Simulation summary

r2SCAN+U gives Sr3LaMn2W2O12 [P1, triclinic] a vibrational free energy F_vib at T = 50 K of 56 meV atom⁻¹, a vibrational free energy F_vib at T = 100 K of 54 meV atom⁻¹, a vibrational free energy F_vib at T = 200 K of 42 meV atom⁻¹, a vibrational free energy F_vib at T = 298 K of 22 meV atom⁻¹, a vibrational free energy F_vib at T = 600 K of -79 meV atom⁻¹ and a vibrational free energy F_vib at T = 1000 K of -268 meV atom⁻¹.

r2SCAN meta-GGA predicts that LiNbO3-type ZnSnO3 [R3c, rhombohedral] has an average volume per atom of 11.2 A^3/atom.

r2SCAN meta-GGA predicts that PdPtF6 [R-3, rhombohedral] has a 1D u_rms(Pd) at 0 K of 0.037 Å, a 1D u_rms(Pt) at 0 K of 0.030 Å and a 1D u_rms(F) at 0 K of 0.063 Å.

r2SCAN+rVV10 predicts that Sr3BiP [Pnma, orthorhombic] (evaluated at temperature T = 600 K) has a median mean free path of heat-carrying phonons of 2.2 nm, a median phonon group velocity (heat-carrying modes) of 1.4 km s⁻¹ and a median lifetime of the phonons responsible for heat conduction of 1.9 ps.

r2SCAN meta-GGA predicts that tolovkite (IrSbS) (remark: signs depend on the cell's orientation) has an ionic Pockels tensor component r41^ion of 0.10 pm/V.

r2SCAN + spin-orbit coupling gives negative charge carriers (e⁻) in PbTi2O6 [C2/m, monoclinic] a S at carrier concentration 1e+18 cm⁻³ and T = 600 K of -570 μV K⁻¹, a S at carrier concentration 1e+19 cm⁻³ and T = 600 K of -373 μV K⁻¹, a S at carrier concentration 1e+20 cm⁻³ and T = 600 K of -194 μV K⁻¹ and a S at carrier concentration 1e+21 cm⁻³ and T = 600 K of -76 μV K⁻¹.

r2SCAN meta-GGA gives BiCuMo2O8 [P1, triclinic] a ν of the strongest IR band of 718 cm⁻¹, an integrated IR intensity (strongest peak) of 4327 km/mol, a total IR intensity of 16644 km/mol and a highest polar longitudinal optical phonon frequency of 870 cm⁻¹.

r2SCAN + spin-orbit coupling predicts that hole carriers in DyMoB4 [Pbam, orthorhombic] (remark: The undoped crystal's own electrons and holes change the coefficient by 10 μV/K or more up to 10¹⁸ per cm³ at 300 K, up to 10¹⁹ at 600 K and up to 10²⁰ at 900 K, and the second set's often at heavier doping and lower temperature too. Those values, of which some even have their sign reversed, hang on the gap, and on giving electrons and holes the same relaxation time. r2SCAN usually makes a gap too narrow. In the DFT code and without spin-orbit coupling, HSE06 gives these bands a gap of 0.49 eV) has a S at carrier concentration 1e+18 cm⁻³ and T = 600 K of 28 μV K⁻¹, a S at carrier concentration 1e+19 cm⁻³ and T = 600 K of 165 μV K⁻¹, a S at carrier concentration 1e+20 cm⁻³ and T = 600 K of 228 μV K⁻¹ and a S at carrier concentration 1e+21 cm⁻³ and T = 600 K of 73 μV K⁻¹.

r2SCAN meta-GGA gives CuAgAu2 [P4/mmm, tetragonal] a Tc (μ* = 0.10) of 0.00 K and a Tc (μ* = 0.16) of 0.00 K.

r2SCAN + spin-orbit coupling gives hole carriers in Ba3CaTi2O8 [P-3m1, trigonal] a highest power factor normalised by the relaxation time at 300 K of 23 ×10¹⁰ W/(m K² s), a highest power factor normalised by the relaxation time at 600 K of 27 ×10¹⁰ W/(m K² s) and a highest power factor normalised by the relaxation time at 900 K of 27 ×10¹⁰ W/(m K² s).

r2SCAN meta-GGA gives Cs4Mg3H10 [Cmce, orthorhombic] a highest lattice vibrational frequency of 1267 cm⁻¹, a mean vibrational frequency of 536 cm⁻¹, an equivalent Debye temperature for the first phonon frequency moment of 1028 K, a largest phonon band gap of 113 cm⁻¹, a zero-point energy of 99.7 meV atom⁻¹ and a mass-specific isochoric heat capacity at 298 K of 0.412 J g⁻¹ K⁻¹.

r2SCAN+U gives CuFe2(AsO4)2(OH)2 [P-1, triclinic] a 1D u_rms(Cu) at 298 K of 0.087 Å, a 1D u_rms(Fe) at 298 K of 0.076 Å, a 1D u_rms(H) at 298 K of 0.163 Å, a 1D u_rms(As) at 298 K of 0.072 Å and a 1D u_rms(O) at 298 K of 0.097 Å.

r2SCAN+U and PBEsol+U predicts that CaCoN [P4_2/mmc, tetragonal] has a ν of the strongest IR band of 779 cm⁻¹, an integrated IR intensity (strongest peak) of 678 km/mol, a total IR intensity of 2178 km/mol and a highest polar longitudinal optical phonon frequency of 824 cm⁻¹.

r2SCAN+rVV10 gives AgCuAl2Te4 [I-42m] a r.m.s. amplitude of thermal vibration of Ag along the c-axis at T = 298 K of 0.163 Å, a root mean square atomic displacement (Ag, ⊥ c, 298 K) of 0.151 Å, a r.m.s. amplitude of thermal vibration of Cu along the c-axis at T = 298 K of 0.130 Å, a root mean square atomic displacement (Cu, ⊥ c, 298 K) of 0.139 Å, a r.m.s. amplitude of thermal vibration of Al along the c-axis at T = 298 K of 0.114 Å and a root mean square atomic displacement (Al, ⊥ c, 298 K) of 0.112 Å.

r2SCAN + spin-orbit coupling gives negative charge carriers (e⁻) in sillenite-type Bi12GeO20 a S at carrier concentration 1e+18 cm⁻³ and T = 600 K of -632 μV K⁻¹, a S at carrier concentration 1e+19 cm⁻³ and T = 600 K of -434 μV K⁻¹, a S at carrier concentration 1e+20 cm⁻³ and T = 600 K of -241 μV K⁻¹ and a S at carrier concentration 1e+21 cm⁻³ and T = 600 K of -78 μV K⁻¹.

r2SCAN + spin-orbit coupling gives negative charge carriers (e⁻) in KZnAs [P6_3/mmc, hexagonal] a S at carrier concentration 1e+18 cm⁻³ and T = 600 K of -316 μV K⁻¹, a S at carrier concentration 1e+19 cm⁻³ and T = 600 K of -144 μV K⁻¹ and a S at carrier concentration 1e+20 cm⁻³ and T = 600 K of -77 μV K⁻¹.